First-principles data

conversion of the ring species cyclo[CH(O)CHCHCHCHCH]* to cyclo[CCHCH(O)CHCHCH]* with release of H* onto Mo(321) was studied in harmonic transition-state theory on RPBE//rev-vdW-DF2, where its log10 of the forward rate constant in s⁻¹ (200 °C) equals -0.6, its log10 of the forward rate constant in s⁻¹ (300 °C) equals 1.7, its log10 of the forward rate constant in s⁻¹ (400 °C) equals 3.4 and its log10 of the backward rate constant in s⁻¹ (300 °C, per site at unit coverages) equals 1.9. the elementary step CH₃C(CH₂)NH* + * → CH₃C(CH₂)N* + H* on Cu(111) was studied in harmonic transition-state theory on optB88-vdW//rev-vdW-DF2 (remark: the same calculation in rev-vdW-DF2 missed its lab check on barriers), where its log10 of the forward rate constant in s⁻¹ (200 °C) equals -3.6, its log10 of the forward rate constant in s⁻¹ (300 °C) equals -0.8, its log10 of the forward rate constant in s⁻¹ (400 °C) equals 1.3 and its log10 of the backward rate constant in s⁻¹ (300 °C, per site at unit coverages) equals 4.0. the decomposition of *CHC to *CH and *C on I-modified Rh(111) (I adatom coverage 4.0 nm⁻²) (simulation cell of 1.01 nm² in the surface plane) was studied in harmonic transition-state theory on RPBE//rev-vdW-DF2 (remark: the saddle has no imaginary mode on a rigid slab; the barrier may be too low, as DFT didn't follow the whole path), where its log10 of the forward rate constant in s⁻¹ (200 °C) equals 4.9, its log10 of the forward rate constant in s⁻¹ (300 °C) equals 6.3, its log10 of the forward rate constant in s⁻¹ (400 °C) equals 7.3 and its log10 of the backward rate constant in s⁻¹ (300 °C, per site at unit coverages) equals 3.3. CH₃NH_ad → CH₃N_ad + H_ad on IrSi (011) (Si-terminated, axes b < a < c) was studied in harmonic transition-state theory on RPBE//rev-vdW-DF2, where its log10 of the forward rate constant in s⁻¹ (200 °C) equals -4.6, its log10 of the forward rate constant in s⁻¹ (300 °C) equals -1.7, its log10 of the forward rate constant in s⁻¹ (400 °C) equals 0.3 and its log10 of the backward rate constant in s⁻¹ (300 °C, per site at unit coverages) equals 9.7. C₂H₂(a) → 2 CH(a) over Ru(101̄1) was studied in harmonic transition-state theory on r²SCAN+rVV10//rev-vdW-DF2 (remark: the same calculation in rev-vdW-DF2 missed its lab check on barriers), where its log10 of the forward rate constant in s⁻¹ (200 °C) equals 9.4, its log10 of the forward rate constant in s⁻¹ (300 °C) equals 10.0, its log10 of the forward rate constant in s⁻¹ (400 °C) equals 10.5, its log10 of the backward rate constant in s⁻¹ (300 °C, per site at unit coverages) equals -2.0 and its log10 of the reaction probability per collision from the gas (300 °C) equals 0.0. Within harmonic transition-state theory on rev-vdW-DF2, SiHI₂* → SiI₂* + H* on the Si-terminated CoSi₂(111) surface (remark: this method missed its lab check on barriers) is found to have a log10 of the forward rate constant in s⁻¹ (200 °C) of 9.7, a log10 of the forward rate constant in s⁻¹ (300 °C) of 10.3, a log10 of the forward rate constant in s⁻¹ (400 °C) of 10.7 and a log10 of the backward rate constant in s⁻¹ (300 °C, per site at unit coverages) of 8.3. Within harmonic transition-state theory on r²SCAN+rVV10//rev-vdW-DF2, dissociation of adsorbed CH₃CH(CH)CH₃ into adsorbed CH₃CH(C)CH₃ and an adsorbed H atom on Al-terminated γ-TiAl(110) (remark: the same calculation in rev-vdW-DF2 missed its lab check on barriers; the slab's lower magnetic state isn't used) is found to have a log10 of the forward rate constant in s⁻¹ (200 °C) of 10.1, a log10 of the forward rate constant in s⁻¹ (300 °C) of 10.6, a log10 of the forward rate constant in s⁻¹ (400 °C) of 11.0 and a log10 of the backward rate constant in s⁻¹ (300 °C, per site at unit coverages) of 5.6. SiHI₂* decomposition to SiI₂* + H* on the Si termination of C49-TiSi₂(021) in the a < c < b cell setting was studied in harmonic transition-state theory on RPBE//rev-vdW-DF2 (remark: the surface itself rearranges; a lower path, on which other bonds change too, may exist), where its log10 of the forward rate constant in s⁻¹ (200 °C) equals 12.6, its log10 of the forward rate constant in s⁻¹ (300 °C) equals 12.6 and its log10 of the forward rate constant in s⁻¹ (400 °C) equals 12.7.